{"formula": "MgGa2", "sg": "I4/mmm", "case": "(110) surface, 10.7 Å film", "xc": "r2SCAN", "surface energy σ [J/m^2]": 0.56}